Calculated properties

the gas-phase reaction Hf(CH3)2Cp2 + Si(CH3)(OSiH3)3 → Hf(CH3)3Cp + Si(OSiH3)3(cyclo[CHCHCHCHCH]), second reactant: a molecular model of a methyl; surface modeled: a low-k organosilicate | ωB97M-V//ωB97X-D3(BJ) (remark: not checked against measurements) | 298 K reaction enthalpy: 182.1 kJ/mol | Gibbs free energy of reaction at 100 °C and 1 bar: 162.9 kJ/mol | Gibbs free energy of reaction at 200 °C and 1 bar: 158.4 kJ/mol | Gibbs free energy of reaction at 300 °C and 1 bar: 153.9 kJ/mol | Gibbs free energy of reaction at 400 °C and 1 bar: 149.5 kJ/mol
protonolysis reaction SiH2(CH3)2(g) + H2(g) → SiH3CH3(g) + CH4(g) | PBE0-D3(BJ)//ωB97X-D3(BJ) | 298 K reaction enthalpy: -14.7 kJ/mol
metathesis reaction TaHCl4 + BH3 → TaH2Cl3 + BH2Cl in the gas phase | r2SCAN-D4//ωB97X-D3(BJ) (remark: not checked against measurements) | 298 K reaction enthalpy: 48.2 kJ/mol
ligand swap between SiHCl3 and Si(CH3)3(N(CH3)2) in the gas phase, forming SiHCl2N(CH3)2 + SiCl(CH3)3 | ωB97M-V//ωB97X-D3(BJ) (remark: not checked against measurements) | 298 K reaction enthalpy: -41.1 kJ/mol | Gibbs free energy of reaction at 100 °C and 1 bar: -43.5 kJ/mol | Gibbs free energy of reaction at 200 °C and 1 bar: -44.1 kJ/mol | Gibbs free energy of reaction at 300 °C and 1 bar: -44.6 kJ/mol | Gibbs free energy of reaction at 400 °C and 1 bar: -45.2 kJ/mol
the gas-phase ligand exchange SiH3N(CH3)2 + In(CH3)3 → SiH2(CH3)(N(CH3)2) + InH(CH3)2 | CCSD(T)//ωB97X-D3(BJ) (remark: not checked against measurements) | 298 K reaction enthalpy: -21.1 kJ/mol
gas-phase protolysis Mo((CH3)3CN)2(N(CH3)2)2 + HCOOH → Mo((CH3)3CN)2(N(CH3)2)(HCOO) + HN(CH3)2 | PW6B95-D3(BJ)//ωB97X-D3(BJ) (remark: the same calculation in ωB97M-V missed its lab check on transition metals' reaction enthalpies) | 298 K reaction enthalpy: -45.7 kJ/mol
the gas-phase ligand exchange RuCl2(CO)3 + Al(CH3)3 → Ru(CH3)Cl(CO)3 + Al(CH3)2Cl | ωB97M-V//ωB97X-D3(BJ) (remark: not checked against measurements) | 298 K reaction enthalpy: -89.2 kJ/mol | Gibbs free energy of reaction at 100 °C and 1 bar: -91.3 kJ/mol | Gibbs free energy of reaction at 200 °C and 1 bar: -92.1 kJ/mol | Gibbs free energy of reaction at 300 °C and 1 bar: -92.9 kJ/mol | Gibbs free energy of reaction at 400 °C and 1 bar: -93.7 kJ/mol
gas-phase formation of WO(SiHCl2)F3 and HF from WOF4 and SiH2Cl2 by silylation | PW6B95-D3(BJ)//ωB97X-D3(BJ) (remark: not checked against measurements) | 298 K reaction enthalpy: 124.4 kJ/mol
gas-phase ligand exchange GaF3 + Si(CH3)3(N(CH3)2) → Ga(N(CH3)2)F2 + SiF(CH3)3 | PW6B95-D3(BJ)//ωB97X-D3(BJ) (remark: not checked against measurements) | 298 K reaction enthalpy: -77.7 kJ/mol
gas-phase Ir(Me-amd)(CO)2 + CH3 -> Ir(CH3NC(CH3)NCH2)(CO)2 + CH4, Me-amd: N,N'-dimethylacetamidinate | r2SCAN-D4//ωB97X-D3(BJ) (remark: the same calculation in ωB97M-V missed its lab check on transition metals' reaction enthalpies) | 298 K reaction enthalpy: -73.2 kJ/mol
gas-phase abstraction Sc(Me-amd)Cp2 + OH → Sc(CH3NC(CH2)NCH3)Cp2 + H2O, Me-amd: N,N'-dimethylacetamidinate | PW6B95-D3(BJ)//ωB97X-D3(BJ) (remark: the same calculation in ωB97M-V missed its lab check on transition metals' reaction enthalpies) | 298 K reaction enthalpy: -89.5 kJ/mol
the gas-phase reaction Mo(MeCp)(CO)2(NO) + SiH(OSiH3)3 → MoH(CO)2(NO) + Si(OSiH3)3(cyclo[C(CH3)CHCHCHCH]), second reactant: a molecular model of a hydride; surface modeled: silica | PW6B95-D3(BJ)//ωB97X-D3(BJ) (remark: not checked against measurements) | 298 K reaction enthalpy: 303.7 kJ/mol
gas-phase insertion reaction of SiHCl with SiH(CH3)3 giving CH3SiH(CH3)SiHClCH3 | PBE0-D3(BJ)//ωB97X-D3(BJ) | 298 K reaction enthalpy: -209.4 kJ/mol
protonolysis reaction WH(O)2Cl(g) + H2(g) → WH2(O)2(g) + HCl(g) | r2SCAN-D4//ωB97X-D3(BJ) (remark: the same calculation in ωB97M-V missed its lab check on transition metals' reaction enthalpies) | 298 K reaction enthalpy: 152.0 kJ/mol
gas-phase oxidative addition Ru(CH3)Cp(CO) + CH3CH2I → Ru(C2H5)(CH3)CpI(CO) | ωB97M-V//ωB97X-D3(BJ) (remark: this method missed its lab check on transition metals' reaction enthalpies) | 298 K reaction enthalpy: -97.2 kJ/mol | Gibbs free energy of reaction at 100 °C and 1 bar: -20.1 kJ/mol | Gibbs free energy of reaction at 200 °C and 1 bar: 0.5 kJ/mol | Gibbs free energy of reaction at 300 °C and 1 bar: 20.9 kJ/mol | Gibbs free energy of reaction at 400 °C and 1 bar: 41.2 kJ/mol
gas-phase abstraction Ru(acac)2(CO)2 + CH3 → Ru(CH3C(O)CHC(CH2)O)(acac)(CO)2 + CH4, acac: acetylacetonate | ωB97M-V//ωB97X-D3(BJ) (remark: this method missed its lab check on transition metals' reaction enthalpies) | 298 K reaction enthalpy: -42.4 kJ/mol | Gibbs free energy of reaction at 100 °C and 1 bar: -40.0 kJ/mol | Gibbs free energy of reaction at 200 °C and 1 bar: -39.5 kJ/mol | Gibbs free energy of reaction at 300 °C and 1 bar: -38.9 kJ/mol | Gibbs free energy of reaction at 400 °C and 1 bar: -38.3 kJ/mol
gas-phase abstraction Ir(EtCp)(CO)2 + CH3 → Ir(cyclo[C(CH2CH2)CHCHCHCH])(CO)2 + CH4 | PBE0-D3(BJ)//ωB97X-D3(BJ) (remark: the same calculation in ωB97M-V missed its lab check on transition metals' reaction enthalpies) | 298 K reaction enthalpy: -16.8 kJ/mol
the gas-phase ligand exchange HfI4 + SiH2Cl2 → HfHI3 + SiHCl2I | ωB97M-V//ωB97X-D3(BJ) (remark: not checked against measurements) | 298 K reaction enthalpy: 108.9 kJ/mol | Gibbs free energy of reaction at 100 °C and 1 bar: 97.8 kJ/mol | Gibbs free energy of reaction at 200 °C and 1 bar: 94.1 kJ/mol | Gibbs free energy of reaction at 300 °C and 1 bar: 90.2 kJ/mol | Gibbs free energy of reaction at 400 °C and 1 bar: 86.1 kJ/mol
metathesis reaction GeH(CH3)3 + Al(CH3)3 → Ge(CH3)4 + AlH(CH3)2 in the gas phase | CCSD(T)//ωB97X-D3(BJ) (remark: not checked against measurements) | 298 K reaction enthalpy: 7.8 kJ/mol
bimolecular oxidative-addition reaction between Ru(CO)3(g) and HF(g) producing RuHF(CO)3(g) | r2SCAN-D4//ωB97X-D3(BJ) (remark: the same calculation in ωB97M-V missed its lab check on transition metals' reaction enthalpies) | 298 K reaction enthalpy: -151.9 kJ/mol
the gas-phase protolysis AlF3 + CH3SH → Al(CH3S)F2 + HF | PBE0-D3(BJ)//ωB97X-D3(BJ) | 298 K reaction enthalpy: 63.5 kJ/mol
the gas-phase ligand exchange WO(CH3)Cl3 + Al(CH3)3 → WO(CH3)2Cl2 + Al(CH3)2Cl | PW6B95-D3(BJ)//ωB97X-D3(BJ) (remark: not checked against measurements) | 298 K reaction enthalpy: -56.4 kJ/mol
the gas-phase protolysis Sn(OH)Cl3 + H2O → Sn(OH)2Cl2 + HCl | CCSD(T)//ωB97X-D3(BJ) | 298 K reaction enthalpy: 51.1 kJ/mol
gas-phase ligand exchange Mo((CH3)3CN)2(N(CH3)2)2 + SiH(CH3)3 → MoH((CH3)3CN)2(N(CH3)2) + Si(CH3)3(N(CH3)2) | r2SCAN-D4//ωB97X-D3(BJ) (remark: not checked against measurements) | 298 K reaction enthalpy: 7.4 kJ/mol